ilmenite FeTiO3 (space group R-3) | HSE06 | calculated E_gap 2.3 eV
Bi1 In1 O2 (space group R-3m), treated as non-magnetic | r²SCAN+rVV10 | calculated E_gap 0.0 eV
Cr1 F3 K1 (space group I4/mcm) | r²SCAN+U | calculated E_gap 2.0 eV
Rb3AuSn4 (space group Pmmn), start: r²SCAN | GW (G0W0 from r²SCAN) | calculated E_gap 1.2 eV
Bi2 Fe1 Ga1 O6 (space group P1) | r²SCAN+U | calculated E_gap 2.5 eV
CoHf2N2 (space group I4/mmm) | r²SCAN | calculated E_gap 0.0 eV
Al3 N4 Y1 (space group P-43m) | HSE06 | calculated E_gap 3.6 eV
Cu1 In1 Mg2 Se4 (space group Cm) | r²SCAN+rVV10 | calculated E_gap 0.2 eV
As2 S1 Se2 (space group C2/m) | G0W0 with spin-orbit coupling | calculated E_gap 1.0 eV [experiment: As2 S1 Se2 (amorphous): optical gap 1.62 eV (298 K, photon energy where absorption coefficient is about 8 cm-1, optical transmission)]
Al7 Co2 Mn2 (space group C2/m) | r²SCAN | calculated E_gap 0.0 eV
pyrochlore Lu2Mn2O7 | r²SCAN+U | calculated E_gap 1.7 eV
karrooite (MgTi2O5) | HSE06 | calculated E_gap 4.5 eV [experiment: band gap 3.6 eV (298 K)]